{"compound": "SiO2(101) (α-cristobalite, 4.9 single silanols/nm²)", "system": "band of the Si-O stretch of O bonded to Hf and Si (mixed with the Hf-O stretch of O bonded to Hf and Si; one mode per cell) at the reacting site before the step Hf-O-H* + SiH(NMe2)3 → Hf-O-SiH(NMe2)2* + HNMe2 (earlier: HfCl4 binds at O-H and loses Cl as HCl, then H2O replaces the grafted group's Cl with OH, releasing HCl (three times)), slab model with a cell area of 1.6 nm²", "method": "rev-vdW-DF2", "mean bond length ⟨r⟩ of the stretching bonds [Å]": 1.621}